Simulation summary

* the gas-phase dissociative electron attachment e⁻ + MoCp(NO) → MoCp⁻ + NO: CCSD(T)//ωB97X-D3(BJ) (remark: not checked against measurements; some of this molecule's thresholds have a large triples correction; a ground state's spin is unsure) thermochemical onset at 0 K 2.45 eV
* dissociative (e,2e) ionization of gas-phase WF5(NH2) to NH2⁺ and neutral WF5: CCSD(T)//ωB97X-D3(BJ) (remark: not checked against measurements) thermochemical onset at 0 K 14.50 eV
* dissociative ionization of gaseous Cr(CO)4(NH3) to Cr(CO)3(NH3)⁺ + CO + 2e⁻ by electron impact: ωB97M-V//ωB97X-D3(BJ) (remark: not checked against measurements; far from the other functionals; a ground state's spin is unsure) thermochemical onset at 0 K 6.90 eV
* gas-phase ion-pair formation e⁻ + MgCp(SiH3) → Mg(SiH3)⁺ + Cp⁻ + e⁻: CCSD(T)//ωB97X-D3(BJ) (remark: not checked against measurements) thermochemical onset at 0 K 8.39 eV
* the gas-phase dissociative ionization e⁻ + PdCl2(cod) → PdCl2 + cod⁺ + 2 e⁻, cod: 1,5-cyclooctadiene: PBE0-D3(BJ)//ωB97X-D3(BJ) (remark: not checked against measurements) thermochemical onset at 0 K 11.03 eV
* gas-phase dissociative ionization e⁻ + Sc(NH2)(OiPr)2 → Sc(OiPr)2 + NH2⁺ + 2 e⁻: r²SCAN-D4//ωB97X-D3(BJ) (remark: not checked against measurements) thermochemical onset at 0 K 15.13 eV
* the gas-phase dissociative electron attachment e⁻ + SbCl2(NiPr2) → SbCl2 + NiPr2⁻: ωB97M-V//ωB97X-D3(BJ) (remark: not checked against measurements) thermochemical onset at 0 K 1.66 eV
* the gas-phase dissociative ionization e⁻ + Co(tBu-dad)2 → Co(tBu-dad) + tBu-dad⁺ + 2 e⁻, tBu-dad: 1,4-di-tert-butyl-1,4-diazabutadiene: PBE0-D3(BJ)//ωB97X-D3(BJ) (remark: not checked against measurements; a ground state's spin is unsure) thermochemical onset at 0 K 11.63 eV